When TiPtCu2 [I4/mmm] is calculated with DFT-r2SCAN, the heat of formation is -0.4 eV atom⁻¹.

When CuBS2 [P-4m2] is calculated with DFT-r2SCAN, the heat of formation is -0.4 eV atom⁻¹.